Calculations on Ru2NbTi (P4/mmm, #123) (+2% biaxial strain in the (001) plane) with revTPSS yield a D(E) averaged from about 0.2 eV below to about 0.2 eV above EF of 0.866 states/eV per atom and an average vF of 3.590 10⁵ m/s.
Calculations on PbSi2CGe2 (P3m1, #156) with PET-OMAD-S (machine-learned potential) yield a formation energy from the elements of 0.26 eV per atom.
Calculations on HfZrTiN3 (P3m1) (+1% uniaxial strain along [0001]) with DFT (PBE) yield a volume of 11.2 Å³/atom.
Calculations on MgFeO3 (R-3) (+1% uniaxial strain along [0001]) with DFT (PBEsol) yield a mean ε_trans of -0.240 %.
With DFT (PBE), we obtain for Zn5Si (R32, #155) a volume of 16.4 Å³/atom.
Calculations on AlIr (Pm-3m, #221) (on the lattice of CoAl) with DFT (PBE) yield a nearest-neighbor distance averaged over all atoms of 2.469 Å and a mean distance between the iridium site and the 8 closest atoms of 2.469 Å.
With DFT (r2SCAN), we obtain for GeSe2 (P-3m1, #164) (remark: doubtful: it includes the strain energy of another functional's geometry) an energy difference ΔE with respect to the Fdd2 phase of 155.9 meV per atom.
With DFT (PBE), we obtain for SrCaCd2O4 (P4/mmm) a D(E) averaged from about 0.2 eV below to about 0.2 eV above EF of 0.096 states/eV per atom.
Calculations on a 2D sheet of HfSeTe (on the lattice of WSeTe) with hybrid DFT (HSE06) (remark: doubtful: this k-mesh is coarse for a metal) yield a WF of 4.47 eV.
Calculations on MoCrN2 (P4/mmm, #123) with WC yield a net magnetization of 0.46 μ_B/atom.
With DFT (PBE), we obtain for YVAl6 (Cmcm) (Amm2 order with 100% unlike pairs) a D(E) averaged from about 0.4 eV below to about 0.4 eV above EF of 0.433 states/eV per atom.
Calculations on CoFeLa2Si2 (P-4m2, #115) with DFT (PBE) yield a bulk elastic modulus of 56 GPa.
With vdW-DF, we obtain for Zn3CdS3Se (P3m1, #156) (+3% biaxial strain in the (0001) plane) a volume of 25.3 Å³/atom.
With DFT (PBEsol), we obtain for PbCdSSe (Pmm2) a D(E) averaged from about 0.2 eV below to about 0.2 eV above EF of 0.051 states/eV per atom.
With DFT (r2SCAN), we obtain for Al3Zr4C6 (P63/mmc, #194) (+1.5% uniaxial strain along [0001]) a mean ε_trans of -0.251 %.
Calculations on Sr3VMnO8 (R3m) (+1% biaxial strain in the (0001) plane) with LDA+U yield a net magnetization of 0.15 μ_B/atom.